1. Y-substituted wurtzite Al₀.₆₇Sc₀.₃₃N (4.17% cation-site substitution), zero external stress, single Al₃₀Sc₁₆Y₂N₄₈ SQS cell, concerted ferroelectric switching via layered hexagonal geometry: LDA (remark: not checked against measurements) polarisation switching barrier 51.9 meV per formula unit, energy of the switched state relative to the initial state, with the dopant sites unchanged 2.1 meV per formula unit
2. polar orthorhombic (Pca21) HfO2 with Lu on 3.12% of the cation sites and Ta on 3.12% of the cation sites, stress-free, one quasi-random Hf30LuTaO64 cell, lowest unconstrained path found for polarization reversal in 32 formula units: GGA-PBEsol (remark: not checked against measurements) polarisation switching barrier 58.6 meV per formula unit
3. HfO₂:Sr (Pca2₁, 3.12% cation-site substitution, 1.56% of O sites vacant for charge balance), (111)-oriented film at 0% epitaxial strain, biaxial, one Hf₃₁SrO₆₃ special quasirandom structure, uniform switching in which polar layers become spacers and vice versa: HSE06 on r2SCAN+rVV10 geometries (remark: not checked against measurements; may be too low, as this method's own top may lie elsewhere; another path to the same state is lower) polarisation switching barrier 61.0 meV per formula unit
4. In-substituted wurtzite Al₀.₇₅Sc₀.₂₅N (2.08% cation-site substitution), zero external stress, single Al₃₅Sc₁₂InN₄₈ SQS cell, concerted ferroelectric switching via layered hexagonal geometry: LDA (remark: not checked against measurements) polarisation switching barrier 90.6 meV per formula unit, energy of the switched state relative to the initial state, with the dopant sites unchanged 6.6 meV per formula unit, P_s = ΔP/2 along the c axis 117.7 μC/cm²
5. wurtzite Al0.75Sc0.25N with Zn on 18.8% of the cation sites and compensating vacancies on 6.25% of the N sites, stress-free, one quasi-random Al27Sc12Zn9N45 cell, lowest unconstrained path found for polarization reversal in 48 formula units: LDA (remark: not checked against measurements) polarisation switching barrier 42.5 meV per formula unit
6. polar Pca2₁ phase of ZrO₂ with 3.12 cat.% Ca and 3.12 cat.% Mo, zero stress, single Zr₃₀CaMoO₆₄ SQS, homogeneous polarization switching via Pbcm, O ions crossing the cation planes: GGA-PBEsol (remark: not checked against measurements) polarisation switching barrier 130.3 meV per formula unit, energy of the switched state relative to the initial state, with the dopant sites unchanged 0.2 meV per formula unit, P_s = ΔP/2 along the c axis 67.3 μC/cm²
7. La-substituted wurtzite Al₀.₆₇Sc₀.₃₃N (2.08% cation-site substitution), zero external stress, single Al₃₁Sc₁₆LaN₄₈ SQS cell, concerted ferroelectric switching via layered hexagonal geometry: r²SCAN (remark: not checked against measurements) polarisation switching barrier 116.1 meV per formula unit, energy of the switched state relative to the initial state, with the dopant sites unchanged 11.3 meV per formula unit, P_s = ΔP/2 along the c axis 110.0 μC/cm²
8. wurtzite GaN:Zn (18.8% of cation sites) with compensating N vacancies (6.25% of N sites), zero stress, single Ga₃₉Zn₉N₄₅ SQS, lowest-energy unconstrained switching path found, 48 f.u. reversed: HSE06 on r2SCAN+rVV10 geometries (remark: not checked against measurements) polarisation switching barrier 86.7 meV per formula unit
9. ZrO₂ (Pca2₁) doped with Ge at 6.25% of the cation sublattice, (111)-oriented film at -1% epitaxial strain, biaxial, one Zr₃₀Ge₂O₆₄ special quasirandom structure, uniform switching in which polar layers become spacers and vice versa: r2SCAN+rVV10 (remark: not checked against measurements) polarisation switching barrier 13.9 meV per formula unit, energy of the switched state relative to the initial state, with the dopant sites unchanged 0.0 meV per formula unit, P_s = ΔP/2 along the c axis 45.4 μC/cm², spontaneous polarization along the film normal 26.9 μC/cm²
10. ZrO₂ (Pca2₁) doped with Ti at 6.25% of the cation sublattice, (111) epitaxial film, biaxial strain of 0%, alloy modelled by one Zr₃₀Ti₂O₆₄ SQS, spatially uniform switching by oxygen transit through the metal planes, via Pbcm: HSE06 on r2SCAN+rVV10 geometries (remark: not checked against measurements) polarisation switching barrier 153.4 meV per formula unit
11. magnesium- and zirconium-codoped wurtzite AlN, with 12.5% and 12.5% of cation sites occupied, respectively, zero external stress, single Al₃₆Mg₆Zr₆N₄₈ SQS cell, concerted ferroelectric switching via layered hexagonal geometry: LDA (remark: not checked against measurements) polarisation switching barrier 87.9 meV per formula unit, energy of the switched state relative to the initial state, with the dopant sites unchanged -6.7 meV per formula unit, P_s = ΔP/2 along the c axis 117.1 μC/cm²
12. In-substituted wurtzite AlN (16.7% cation-site substitution), (0001) film, biaxial strain ε = -2%, one Al₄₀In₈N₄₈ quasirandom cell, lowest-lying unconstrained +P to −P path found, 48 f.u.: LDA (remark: not checked against measurements) polarisation switching barrier 109.5 meV per formula unit